Q: What does r2SCAN and r2SCAN+rVV10 give for Si2Se3S (#8) (remark: signs depend on the cell's orientation)?
A: The linear electro-optic coefficient r11 is 0.53 pm/V, the linear electro-optic coefficient r51 is -0.10 pm/V, the linear electro-optic coefficient r53 is -0.09 pm/V, the linear electro-optic coefficient r13 is -0.03 pm/V, the linear electro-optic coefficient r62 is 0.03 pm/V and the linear electro-optic coefficient r42 is -0.02 pm/V.